DFT results

HSE run on monoclinic HfO2 [P21/c], N on O's site next to a vacancy of O, on the O site with 4 Hf neighbours at a mean 2.20 Å and the O site with 3 Hf neighbours at a mean 2.08 Å, net spin 1 μB at charge +2 and 0 μB at charge +1, in a metastable form at charge +2 (remark: one charge is never the lowest (negative U)) finished: mass-weighted atomic displacement between the relaxed +2 and +1 charge states = 3.63 amu^½ Å, maximum displacement of any atom between the q = +2 and q = +1 geometries = 0.15 Å
HSE run on wurtzite GaN [P63mc], N_i–As_N complex, total magnetic moment 1 μB for q = 0 and 0 μB for q = -1 (remark: the pair isn't bound at some charges) finished: mass-weighted atomic displacement between the relaxed 0 and -1 charge states = 2.36 amu^½ Å, maximum displacement of any atom between the q = 0 and q = -1 geometries = 0.20 Å